Calculated properties

Task: estimate the LAK on r2SCAN geometries result for an In atom (neighbours O at 2.08, 2.15, 2.19, 2.23, 2.30 and 2.32 Å; nearest metal Ga at 3.17 Å; 4.19 Å from the defect) at an O vacancy (charge +1; the missing O was bonded to 1 In and 2 Zn; nearest metals Zn at 1.8 Å, In at 1.8 Å, Zn at 1.9 Å, Ga at 3.5 Å and Ga at 3.7 Å) in amorphous InGaZnO_x (In/Ga/Zn molar ratio 1/2/1) (remark: a learned potential made the glass; this form is never the stable one in HSE06).
Answer: net s spin on the atom (in its PAW sphere) 0.005 electrons, net p spin on the atom (in its PAW sphere) 0.002 electrons and net d spin on the atom (in its PAW sphere) 0.001 electrons